DFT results

Within harmonic transition-state theory on RPBE//rev-vdW-DF2, SiH* → H* + Si* on F-precovered Mo(110) (10.7 F/nm²) (surface cell area 1.12 nm²) (remark: the layer rearranges into a higher form than its reference, and a lower one may exist; the layer has a lower arrangement that the search missed; the saddle is mainly another motion than the bond's breaking) is found to have a log10 of the rate constant of the forward reaction in s⁻¹ at 200 °C of 9.5, a log10 of the rate constant of the forward reaction in s⁻¹ at 300 °C of 10.2, a log10 of the rate constant of the forward reaction in s⁻¹ at 400 °C of 10.6 and a log10 of the backward rate constant in site⁻¹ s⁻¹ at 300 °C and unit coverages of 9.4.
scission of surface-bound Ru(C2H5)Cl3 into surface-bound RuCl3 and C2H5 on Ru(0001) was studied in harmonic transition-state theory on r²SCAN+rVV10//rev-vdW-DF2 (remark: the same calculation in rev-vdW-DF2 missed its lab check on barriers; further bonds break past the saddle), where its log10 of the rate constant of the forward reaction in s⁻¹ at 200 °C equals 7.7, its log10 of the rate constant of the forward reaction in s⁻¹ at 300 °C equals 8.6, its log10 of the rate constant of the forward reaction in s⁻¹ at 400 °C equals 9.3 and its log10 of the backward rate constant in site⁻¹ s⁻¹ at 300 °C and unit coverages equals 10.2.
the SiFCH3* → CH3* + SiF* reaction on silicon-terminated IrSi(011) (axes b < a < c) was studied in harmonic transition-state theory on RPBE//rev-vdW-DF2, where its log10 of the rate constant of the forward reaction in s⁻¹ at 200 °C equals 3.2, its log10 of the rate constant of the forward reaction in s⁻¹ at 300 °C equals 4.9, its log10 of the rate constant of the forward reaction in s⁻¹ at 400 °C equals 6.0 and its log10 of the backward rate constant in site⁻¹ s⁻¹ at 300 °C and unit coverages equals 4.3.
Within harmonic transition-state theory on r²SCAN+rVV10//rev-vdW-DF2, the reaction HCN* → CH* + N* on Rh(111) precovered with 2.0 CN per nm² (1.01 nm² cell) (remark: the same calculation in rev-vdW-DF2 missed its lab check on clean surfaces' barriers; the slab's lower magnetic state isn't used) is found to have a log10 of the rate constant of the forward reaction in s⁻¹ at 200 °C of 3.9, a log10 of the rate constant of the forward reaction in s⁻¹ at 300 °C of 5.5, a log10 of the rate constant of the forward reaction in s⁻¹ at 400 °C of 6.6 and a log10 of the backward rate constant in site⁻¹ s⁻¹ at 300 °C and unit coverages of -1.5.
Within harmonic transition-state theory on optB88-vdW//rev-vdW-DF2, the reaction Co(tmeda)Cl* → CoCl* + tmeda* on Co/Si-terminated CoSi(100) precovered with 15.4 Si per nm² (1.56 nm² cell, tmeda: tetramethylethylenediamine) (remark: the same calculation in rev-vdW-DF2 missed its lab check on clean surfaces' barriers; the surface itself rearranges; an adsorbed state may be short-lived; the saddle has no imaginary mode on a rigid slab; the layer is metastable; a lower path, on which other bonds change too, may exist; DFT didn't follow the whole path; the saddle is mainly another motion than the bond's breaking) is found to have a log10 of the rate constant of the forward reaction in s⁻¹ at 200 °C of 4.1, a log10 of the rate constant of the forward reaction in s⁻¹ at 300 °C of 5.9 and a log10 of the rate constant of the forward reaction in s⁻¹ at 400 °C of 7.2.
Within harmonic transition-state theory on RPBE//rev-vdW-DF2, the Al(CH3)3* + TiCl4* → Al(CH3)3Cl* + TiCl3* step on the (110) surface of Al3Ti with Al termination (remark: further bonds break past the saddle) is found to have a lg(kf/s⁻¹) at 200 °C, site-normalised, unit coverages of -1.4, a lg(kf/s⁻¹) at 300 °C, site-normalised, unit coverages of 1.3, a lg(kf/s⁻¹) at 400 °C, site-normalised, unit coverages of 3.1 and a log10 of the backward rate constant in site⁻¹ s⁻¹ at 300 °C and unit coverages of 2.0.
Within harmonic transition-state theory on RPBE//rev-vdW-DF2, the surface reaction cyclo[C(CH2CH3)(SiCl2)CHCHCHCH]* → cyclo[C(CH2CH3)(SiCl)CHCHCHCH]* + Cl* on a δ-Ni2Si(100) surface terminated by Ni (axes chosen so that b < a < c) is found to have a log10 of the rate constant of the forward reaction in s⁻¹ at 200 °C of 9.6, a log10 of the rate constant of the forward reaction in s⁻¹ at 300 °C of 10.2, a log10 of the rate constant of the forward reaction in s⁻¹ at 400 °C of 10.6 and a log10 of the backward rate constant in site⁻¹ s⁻¹ at 300 °C and unit coverages of 9.8.
the surface reaction cyclo[CH(SiCl3)CHCHCHCH]* → cyclo[CH(SiCl2)CHCHCHCH]* + Cl* over the Si-terminated (111) plane of NiSi2 was studied in harmonic transition-state theory on RPBE//rev-vdW-DF2, where its log10 of the rate constant of the forward reaction in s⁻¹ at 200 °C equals -5.1, its log10 of the rate constant of the forward reaction in s⁻¹ at 300 °C equals -2.0, its log10 of the rate constant of the forward reaction in s⁻¹ at 400 °C equals 0.2, its log10 of the backward rate constant in site⁻¹ s⁻¹ at 300 °C and unit coverages equals -6.1 and its base-10 logarithm of the reactive sticking coefficient at 300 °C equals -20.0.
Within harmonic transition-state theory on r²SCAN+rVV10//rev-vdW-DF2, *CFO → *CO + *F over Ir(211) (remark: the same calculation in rev-vdW-DF2 missed its lab check on barriers; the saddle is mainly another motion than the bond's breaking) is found to have a log10 of the rate constant of the forward reaction in s⁻¹ at 200 °C of 6.9, a log10 of the rate constant of the forward reaction in s⁻¹ at 300 °C of 8.0, a log10 of the rate constant of the forward reaction in s⁻¹ at 400 °C of 8.8 and a log10 of the backward rate constant in site⁻¹ s⁻¹ at 300 °C and unit coverages of -3.2.
SiH3SiH2SiH2(ads) → SiH3SiH2(ads) + SiH2(ads) on TaSi2(10-12) with Si termination was studied in harmonic transition-state theory on optB88-vdW//rev-vdW-DF2 (remark: the same calculation in rev-vdW-DF2 missed its lab check on barriers), where its log10 of the rate constant of the forward reaction in s⁻¹ at 200 °C equals 6.2, its log10 of the rate constant of the forward reaction in s⁻¹ at 300 °C equals 7.4, its log10 of the rate constant of the forward reaction in s⁻¹ at 400 °C equals 8.3 and its log10 of the backward rate constant in site⁻¹ s⁻¹ at 300 °C and unit coverages equals 4.2.
Within harmonic transition-state theory on rev-vdW-DF2, WO2Cl(ads) → WO2(ads) + Cl(ads) on Si-terminated tetragonal WSi2(112) (remark: this method missed its lab check on barriers; the saddle has no imaginary mode on a rigid slab; the surface itself rearranges) is found to have a log10 of the rate constant of the forward reaction in s⁻¹ at 200 °C of 8.5, a log10 of the rate constant of the forward reaction in s⁻¹ at 300 °C of 9.1 and a log10 of the rate constant of the forward reaction in s⁻¹ at 400 °C of 9.6.
Within harmonic transition-state theory on optB88-vdW//rev-vdW-DF2, the reaction CH3CH* → CH3* + CH* on Si-terminated tetragonal MoSi2(112) (remark: the same calculation in rev-vdW-DF2 missed its lab check on barriers) is found to have a log10 of the rate constant of the forward reaction in s⁻¹ at 200 °C of -5.5, a log10 of the rate constant of the forward reaction in s⁻¹ at 300 °C of -2.2 and a log10 of the rate constant of the forward reaction in s⁻¹ at 400 °C of 0.1.
dissociation of adsorbed SiClF2 into SiF2* and Cl* on Si-terminated C54 TiSi2(111) was studied in harmonic transition-state theory on r²SCAN+rVV10//rev-vdW-DF2 (remark: the same calculation in rev-vdW-DF2 missed its lab check on barriers; the saddle has no imaginary mode on a rigid slab), where its log10 of the rate constant of the forward reaction in s⁻¹ at 200 °C equals 9.3, its log10 of the rate constant of the forward reaction in s⁻¹ at 300 °C equals 9.9, its log10 of the rate constant of the forward reaction in s⁻¹ at 400 °C equals 10.3 and its log10 of the backward rate constant in site⁻¹ s⁻¹ at 300 °C and unit coverages equals 11.7.
the reaction CF3C(O)2CHC(O)CF(O)O* → CF3C(O)2CHCO* + OCFO* on Cu(111) was studied in harmonic transition-state theory on r²SCAN+rVV10//rev-vdW-DF2 (remark: the same calculation in rev-vdW-DF2 missed its lab check on barriers), where its log10 of the rate constant of the forward reaction in s⁻¹ at 200 °C equals 5.9, its log10 of the rate constant of the forward reaction in s⁻¹ at 300 °C equals 7.3, its log10 of the rate constant of the forward reaction in s⁻¹ at 400 °C equals 8.2 and its log10 of the backward rate constant in site⁻¹ s⁻¹ at 300 °C and unit coverages equals -2.1.
Within harmonic transition-state theory on rev-vdW-DF2, the reaction AlH(Cp)* → Al(Cp)* + H* on Al-terminated θ-CuAl2(001) (remark: this method missed its lab check on barriers) is found to have a log10 of the rate constant of the forward reaction in s⁻¹ at 200 °C of 9.9, a log10 of the rate constant of the forward reaction in s⁻¹ at 300 °C of 10.4, a log10 of the rate constant of the forward reaction in s⁻¹ at 400 °C of 10.8 and a log10 of the backward rate constant in site⁻¹ s⁻¹ at 300 °C and unit coverages of 12.0.
Within harmonic transition-state theory on optB88-vdW//rev-vdW-DF2, the AlH(CH3)2Cl* + RuCl3* → Ru(CH3)Cl3* + AlH(CH3)Cl* step on the (100) surface of RuAl with Al termination (remark: the same calculation in rev-vdW-DF2 missed its lab check on barriers; a bond is so stretched that an adsorbate may be little more than its pieces; the barrier may be too low, as DFT didn't follow the whole path; a lower minimum lies just before the saddle) is found to have a lg(kf/s⁻¹) at 200 °C, site-normalised, unit coverages of 6.6, a lg(kf/s⁻¹) at 300 °C, site-normalised, unit coverages of 7.5 and a lg(kf/s⁻¹) at 400 °C, site-normalised, unit coverages of 8.2.